formula	symmetry	system	method	remark	E$_{form}$ [eV/atom]
WRu$_4$	I4/m, No. 87	-	HSE06 hybrid DFT	-	0.06
Y$_4$CuAuZn$_2$	Pmm2, No. 25	-	DFT (PBEsol)	-	-0.46
K$_2$MgGeS$_4$	I$\bar{4}$2m, No. 121	-	PBEsol+D3	-	-1.19
BaAgPSe$_4$	I$\bar{4}$, No. 82	-	BLYP	doubtful: it includes the strain energy of another functional's geometry	-0.68
MnCu$_2$Sn	I4/mmm, No. 139	-	MACE-MPA-0 (machine-learned potential)	not the ground state	0.05
Pb2TeS	P4/mmm	-	r2SCAN meta-GGA	-	-0.50
Zr$_2$PtNiSi$_4$	Cmc2$_1$, No. 36	Cmc21 ordering, 100% unlike pairs	DFT (PBEsol)	-	-0.59
Ni2AgCu5	C2/m	-	DFT (PBEsol)	-	0.07
FeGaAl	Pmmm, No. 47	-	RPA@r2SCAN	doubtful: it includes the strain energy of another functional's geometry	-0.22
Nb2Ge3	C2/m	-	DFT (PBEsol)	-	-0.33
Ba$_6$SnO$_8$	Fm$\bar{3}$m, No. 225	-	SevenNet-l3i5 (machine-learned potential)	-	-2.36
TaHfW$_2$	Fm$\bar{3}$m, No. 225	-	vdW-DF2	-	0.03
La$_4$Au$_3$Cu	Pmm2, No. 25	-	PET-OMat-S (machine-learned potential)	-	-0.67
B$_2$Al$_4$P$_3$Sb$_3$	P$\bar{4}$m2, No. 115	-	HSE06 hybrid DFT	doubtful: it includes the strain energy of another functional's geometry	-0.07
BaSrSnS$_4$	P2$_1$/m, No. 11	-	DFT (PBEsol)	-	-1.44
MnNi$_6$Ga	P4/mmm, No. 123	-	rMS-RPBEl	doubtful: it includes the strain energy of another functional's geometry	-0.25